According to DD-PBE0 on HSE06 geometries, manganese at a substitutional site in diamond cubic Si (Fd-3m, no. 227) (charge -2, spin 5/2, about Td symmetry, nucleus: Si with 3 Si at 2.33 Å and 1 Mn at 2.43 Å, 2.43 Å from the atom with the most spin, mean of 4 alike) (remark: the isotropic part lacks core polarization) has an isotropic ²⁹Si hyperfine coupling a of 15.9 MHz and an axial ²⁹Si hyperfine coupling b (A∥ = a + 2b) of -0.67 MHz.